* an O vacancy with added NH near the interface of amorphous Al2O3 on amorphous InGaZn4O7, 0.1 Å into the amorphous Al2O3 from interface 1: HISS (remark: one site in one model; the passivant doesn't stay bonded at the defect; includes a wider rearrangement of the stack; the same calculation in HSE06 missed its lab check) (+2/0) charge transition level above the VBM of amorphous InGaZn<sub>4</sub>O<sub>7</sub> 1.97 eV
* N-on-O substitutional defect near the amorphous HfO<sub>2</sub>/amorphous InGaZn<sub>4</sub>O<sub>7</sub> heterointerface, 6.7 Å into the amorphous InGaZn4O7 from interface 1: hybrid DFT (HSE06) (remark: one site in one model; a metastable level; the glass itself may hold the carrier; includes a wider rearrangement of the stack; this method missed its lab check) (+1/0) charge transition level above the VBM of amorphous InGaZn<sub>4</sub>O<sub>7</sub> 1.84 eV